DFT results

cubic perovskite BaFeO₃, (111) plane strained biaxially by +1.2% by HSE06 hybrid DFT (remark: without LO-TO splitting) → top zone-centre optical mode 440 cm-1
Cs₂HgS₂ (I4/mmm) by DFT (PBEsol) → electron effective mass 0.50 m0